Calculated properties

Formula; Space group; System; Functional; Result
VSnS2Se2; P3m1; (0001) in-plane biaxial strain of +0.75%; PBE+D3(BJ); "unit-cell parameter a 3.559 Å; c-axis length 11.73 Å; mass per unit volume 5.056 g cm⁻³; mean distance to the closest neighbouring atom 2.540 Å; minimum first-shell coordination distance d_min of Sn 2.551 Å; maximum distance from Sn to its first-shell neighbors 2.554 Å"
Pb2SnNbO6; P4/mmm; at p = 10 GPa; DFT (LDA); "unit-cell parameter a 3.970 Å; c-axis length 7.930 Å; mass per unit volume 9.594 g cm⁻³; mean distance to the closest neighbouring atom 2.138 Å; minimum first-shell coordination distance d_min of O 1.957 Å; maximum distance from O to its first-shell neighbors 2.008 Å"